First-principles data

compound  symmetry  theory  result
B4CoLi6O10  P-1  r2SCAN meta-GGA  magnetization M 0.14 Bohr magnetons per atom
Ge2Sr  P6/mmm  DFT-LDA  calculated bandgap energy 0.00 eV